First-principles data

| formula | symmetry | case | functional | remark | ΔE_f [eV] |
|---|---|---|---|---|---|
| Ga6Al2NP7 | Pm | neutral P vacancy (site 5 of 7), 32-atom cell, from the pure elements | DFT-r2SCAN | - | 3.48 |
| C₂Ti₃Zn MAX phase | - | neutral C vacancy defect (Vac_C), 48-atom supercell, elemental reference states | PET-OMat-S (machine-learned potential) | - | 2.47 |
| CaLa₃Se₄ | Pm3̄m | neutral interstitial Xe atom (Xeᵢ), 32-atom supercell, elemental reference states | DFT-PBEsol | - | 6.18 |
| GaNi₄SbZr₂ | P3̄m1 | neutral Sb vacancy defect (Vac_Sb), 32-atom supercell, elemental reference states | DFT (LDA) | doubtful: it includes the strain energy of another functional's geometry | 3.63 |
| ordered CaPt₂Ga₁.₅Al₀.₅ | P4̄m2 | neutral Pt vacancy defect (Vac_Pt) (site 3 of 3), 30-atom supercell, elemental reference states | PET-OMAD-S (machine-learned potential) | - | 2.46 |
| Ir3Si7 | Im-3m | neutral Si vacancy (next to 3 Ir and 1 Si), 40-atom cell, Ir-rich | r²SCAN+D3(BJ) | - | 1.60 |
| Ba₈Pd₂Pt₃ | C2/m | neutral Pt vacancy defect (Vac_Pt) (site 1 of 2), 26-atom supercell, elemental reference states | DFT-PBEsol | - | 0.93 |
| Sb₃Zr₅ | P6₃/mcm | neutral native Sb interstitial (Sbᵢ), 48-atom simulation cell, Sb-rich chemical potentials | DFT-r2SCAN | - | -1.67 |
| Ga5AlAs3Sb3 | Pm | neutral Ga vacancy (site 2 of 5), 24-atom cell, from the pure elements | SOGGA | doubtful: it includes the strain energy of another functional's geometry | 2.10 |
| ordered MoS₁.₅Te₀.₅ | P3̄m1 | neutral Mo vacancy defect (Vac_Mo) (next to 6 S), 36-atom supercell, elemental reference states | HSE06+D3(BJ) | doubtful: it includes the strain energy of another functional's geometry | 6.83 |
| CaF₆Si | R3̄ | neutral Ca vacancy defect (Vac_Ca), 32-atom supercell, elemental reference states | MACE-MPA-0 (machine-learned potential) | - | 12.47 |
| GeIn₂MnO₆ | R3 | neutral In vacancy defect (Vac_In) (site 2 of 2), 40-atom supercell, elemental reference states | r²SCAN+rVV10 | doubtful: it includes the strain energy of another functional's geometry | 4.16 |
| AgAl₄Pd₃Y₂ | P4̄m2 | neutral Al vacancy defect (Vac_Al) (site 2 of 3), 30-atom supercell, elemental reference states | SevenNet-l3i5 (machine-learned potential) | - | 1.58 |
| InGaAl5P7 | R3m | neutral Al-on-P antisite (site 5 of 7), 42-atom cell, from the pure elements | SevenNet-0 (machine-learned potential) | - | 2.52 |
| GaNRuSr₂ | P4/mmm | neutral N vacancy defect (Vac_N), 30-atom supercell, elemental reference states | r²SCAN+SOC | - | 3.65 |
| SrCaZnPAs | Cmc21 | neutral Zn-on-P antisite, 30-atom cell, from the pure elements | DFT-r2SCAN | - | 3.63 |